DFT results

r2SCAN+rVV10//rev-vdW-DF2 run on Cl loss from SiClF3* to give SiF3* and Cl* on the Si-terminated (210) facet of HfSi (axis convention b < c < a) (remark: not checked against measurements) finished: reaction energy with each species adsorbed separately = -1.32 eV
optB88-vdW//rev-vdW-DF2 run on the reaction Hf(CH3O)(MeCp)* → Hf(CH3O)* + (MeCp)* on Hf/N-terminated HfN(100) (remark: this method puts whole depositions too far uphill) finished: reaction energy with each species adsorbed separately = 1.35 eV
rev-vdW-DF2 run on SiH4* + Cl* → SiH3* + HCl* on Mo(321) (7.2 Cl/nm² precoverage), supercell area of 1.11 nm² (remark: not checked against measurements; an adsorbed state may be short-lived; it may split as it lands) finished: reaction energy with each species adsorbed separately = 0.55 eV
optB88-vdW//rev-vdW-DF2 run on reaction Al(CH3)3* + CuI* → Al(CH3)3I* + Cu* on Al/Cu-terminated θ-CuAl2(101) (remark: this method puts whole depositions too far uphill) finished: reaction energy with each species adsorbed separately = 0.22 eV
r2SCAN+rVV10 run on β-Si3N4(0001) (NH2: 6.0/nm², NH: 6.0/nm²), reaction N-H* + N-Ti(NMe2)3* → (N)2Ti(NMe2)2* + HNMe2 (later ligand exchange; following N-H* + Ti(NMe2)4 → N-Ti(NMe2)3* + HNMe2; the grafted Ti is bonded to one NH of the surface), cell area 1.50 nm² (remark: not checked against measurements) finished: reaction energy to the separated products, at the best site found = 0.55 eV
rev-vdW-DF2//r2SCAN+rVV10 run on otherwise adsorbate-free InN(11-20) surface, reaction CH3* → CH2* + H* (decomposition of an adsorbed fragment; the group's H moves to a surface N atom that is three or more bonds from its site, and its C atom bonds to a surface In atom that is two bonds from its site) at two bonded surface atoms (In-CH3 and N-H), 1.40 nm² supercell (remark: not checked against measurements) finished: energy change of the reaction = 0.78 eV, reaction energy for forming the product at the most favorable site found = -0.76 eV
RPBE//rev-vdW-DF2 run on reaction Sc(MeCp)2* + H* → Sc(MeCp)* + MeCpH* on Sc/Si-terminated ScSi(010) (axes c < a < b), MeCpH: 1-methylcyclopentadiene (remark: this method puts whole depositions too far uphill) finished: reaction energy with each species adsorbed separately = 1.78 eV
HSE06-D3(BJ)//r2SCAN+rVV10 run on OH-terminated α-cristobalite SiO2(101) with 4.9 OH nm⁻² as single silanols, reaction O-Al(iBu)2* + NH3 → O-Al(iBu)(NH2)* + isobutane (co-reactant's ligand exchange; following O-H* + Al(iBu)3 → O-Al(iBu)2* + isobutane; the grafted Al is bonded to one O and one OH of the surface), cell area 1.63 nm² (remark: not checked against measurements) finished: reaction energy from separated reactants to separated products = -0.48 eV, ΔE from infinitely separated reactants to infinitely separated products for the best of the sites tested = -1.15 eV, ΔE_rxn from separated reactants to products still adsorbed on the surface = -0.76 eV, ΔE for desorption of the volatile product = 0.28 eV
r2SCAN+rVV10 run on amorphous InGaZnO4, reaction Ga-O + NH3 → Ga-NH2 + H-O of one molecule with one Ga-O bond, at one 1.84 Å bond picked as typical, with the attacked Ga bonded to 4 O, and the leaving O to 2 Ga and 1 Zn at angles of 115° and 122° to the bond (remark: this method missed its lab check on reaction energies; a learned potential made the glass; other bonds change too; the search is unsure in glasses with a metal; the attacked bond doesn't fully break; includes a lasting rearrangement of the glass) finished: reaction energy relative to the gas-phase molecule and the pristine glass (negative = exothermic) = 1.48 eV
RPBE//rev-vdW-DF2 run on CC(O)CCHO* + O* → CC(O)CCO* + OH* on Ir(100) (remark: not checked against measurements) finished: reaction energy with each species adsorbed separately = -0.15 eV
optB88-vdW//rev-vdW-DF2 run on CH3CH2CH2N(CH3)CH3* → CH3CHCH2N(CH3)CH3* + H* on the Al-terminated Ni2Al3(10-11) surface (remark: not checked against measurements) finished: reaction energy with each species adsorbed separately = -0.73 eV
rev-vdW-DF2 run on CH3OH(ads) → CH3O(ads) + H(ads) on Ru(0001) at a Cl precoverage of 5.9 nm⁻², supercell area of 1.02 nm² (remark: not checked against measurements) finished: reaction energy with each species adsorbed separately = 0.05 eV
HSE06-D3(BJ)//r2SCAN+rVV10 with a ωB97M-V cluster correction run on Si(100)-(2×1), with one OH and one H on each dimer, and every OH on the same side of the row, reaction O-H* + O-InMe2* → (O)2InMe* + CH4 (later ligand exchange; following O-H* + InMe3 → O-InMe2* + CH4; the grafted In is bonded to one O and one OH of the surface), 1.18 nm² cell (remark: not checked against measurements) finished: reaction energy to the separated products = 0.08 eV, reaction energy to the adsorbed products, before desorption = -0.14 eV, ΔE for desorption of the volatile product = 0.22 eV
r2SCAN+rVV10//rev-vdW-DF2 run on reaction Al(CH3CH(CH2)CH3)I2* → AlI2* + CH3CH(CH2)CH3* on Al/Cu-terminated η2-CuAl(001) (axes b < c < a) (remark: this method puts whole depositions too far uphill) finished: reaction energy with each species adsorbed separately = 0.23 eV
r2SCAN+rVV10 run on otherwise clean Ge(001)-2×1, strained by −3.0% in its plane, reaction SiH2Cl* → SiH2* + Cl* (decomposition of an adsorbed fragment; the group's Cl moves to a surface Ge atom that is three or more bonds from its site, and its Si atom bonds to a surface Ge atom that is two bonds from its site) at the two atoms of one dimer (Ge-SiH2Cl and Ge-Cl), 2.41 nm² cell (remark: not checked against measurements; a state with two lone dangling bonds may have a lower, spin-polarized form; other bonds change too; the reference surface relaxed to a lower form) finished: energy change of the reaction = 0.50 eV
optB88-vdW//rev-vdW-DF2 run on CH2CH(CH)O(ads) → CHCH(CH)O(ads) + H(ads) on the Rh(100) surface (remark: not checked against measurements) finished: reaction energy with each species adsorbed separately = 0.18 eV